Q: What does r²SCAN on HSE06 geometries give for a carbon–nitrogen defect pair (C_Si–N_i) in c-Si (charge 0, spin 1/2, about C1 symmetry, nucleus: Si with 4 Si at 2.32 to 2.41 Å, 2.37 Å from the atom with the most spin)?
A: The Voronoi spin population of the atom is 0.038 electrons.